- HfPtSn (space group F-43m), neutral Pt vacancy, Pt-rich: r2SCAN formation energy 4.10 eV
- Al7C3N3 (space group P6_3mc): r2SCAN formation energy per atom -0.76 eV per atom
- Ba15EuNi16O32 (space group Pm): HSEsol calculated VBM–CBM gap 1.77 eV
- B2SO6 (space group Ibam), (013) surface: r2SCAN+rVV10 surface energy σ 0.29 J m-2
- Ho2ScRu2Si3 (space group Cmcm): r2SCAN cell volume per atom 18.3 Å³ per atom
- La4RuW5O24 (space group P1): HSE06 cell volume per atom 15.2 Å³ per atom
- NdZnSbO (space group P4/nmm): r2SCAN (remark: 4f levels left out) calculated VBM–CBM gap 0.45 eV
- Ag2AuIn3O6(31-1) (space group C2/m): r2SCAN+rVV10 ionization potential 5.50 eV
- orthorhombic silver gallium sulfide(010): HSE06, as a correction to r2SCAN+rVV10 ionization potential from the HSE06 hybrid functional 6.58 eV, electron affinity χ of the lowest-energy surface calculated with HSE06 4.09 eV
- Fe2Al(10-11) (space group P-3m1): r2SCAN surface energy σ 2.19 J m-2
- FeNiAl2(101) (space group P4/mmm): r2SCAN surface energy σ 2.35 J m-2
- ScMo3(310) (space group Fm-3m): r2SCAN surface energy σ 2.14 J m-2
- DyCuO2(10-10) (space group P6_3/mmc): r2SCAN surface energy σ 0.89 J m-2
- HfCo2(11-22) (space group P6_3/mmc): r2SCAN work function φ 4.23 eV
- LaRh (space group P63/mmc), (0001) surface: r2SCAN work function φ 2.92 eV
- LaZr3N5 (space group Cmcm): r2SCAN cell volume per atom 13.5 Å³ per atom
- CsLiGa2Te2Se2 (space group P21/m): r2SCAN+rVV10 formation energy per atom -0.91 eV per atom
- IrBe2Al (space group Fm-3m): r2SCAN+rVV10 magnetic moment per atom 0.00 Bohr magnetons per atom
- NiPt2P6 (space group Pbca): r2SCAN G-modulus 124 GPa, tensile modulus 302 GPa
- AgPt2O6 (space group P42/mnm): r2SCAN theoretical density 9.77 g/cc, energy relative to competing phases 136 meV per atom, cohesive energy per atom 3.81 eV per atom, N(EF) 0.69 per eV per atom
- Sr3GeO5(101) (space group P4/ncc): r2SCAN r2SCAN molecular adsorption energy of H2 -0.14 eV
- molybdenum dioxide (space group Pnma): HSE06 calculated VBM–CBM gap 1.64 eV
- PbSnNb2S4(0001) (space group P3m1): r2SCAN surface energy σ 0.07 J m-2
- ordered RbTe0.5Se1.5 (space group P2_1/c): r2SCAN+rVV10 G-modulus 7 GPa, tensile modulus 19 GPa
- Zr6Nb2O17 (space group C2): HSE06 calculated VBM–CBM gap 4.46 eV
- Be2Si3C4 (space group P-42m): HSE06 magnetic moment per atom 0.00 Bohr magnetons per atom
- In3TiSe3S2 (space group P-3): r2SCAN+rVV10 cell volume per atom 26.7 Å³ per atom
- Co3Cu6Ag2Au2Al6(001) (space group I4/mmm): r2SCAN work function φ 4.10 eV
- half-Heusler TiNiGe (space group F-43m): PBEsol K0 161 GPa
- Lu2Hf3 (space group Cmme): r2SCAN (remark: the magnetic order is undecided) largest atom-resolved magnetic moment 0.07 μB, saturation magnetization 0.03 T, abs(P(EF)) 4 %, energetic preference for ferromagnetism over the lowest-lying alternative ordering 2 meV per magnetic atom
- lead tellurate (space group C2/c): r2SCAN+rVV10 G-modulus 70 GPa, tensile modulus 172 GPa
- MgRu3Os3Al2Si7 (space group P-1): HSE06 calculated direct gap Eg^dir 0.68 eV, calculated band gap with SOC 0.67 eV